{"compound": "cesium rubidium copper antimonide (Cs3Rb2CuSb2)", "space_group": "No. 166", "system": "neutral cesium vacancy (V_Cs) (next to 4 Cs, 3 Cu, 4 Rb and 3 Sb), 32-atom supercell", "method": "HLE16", "calculated maximum gap around the Fermi energy [eV]": 1.745, "calculated HOMO-LUMO energy gap ΔEHL [eV]": 0.000}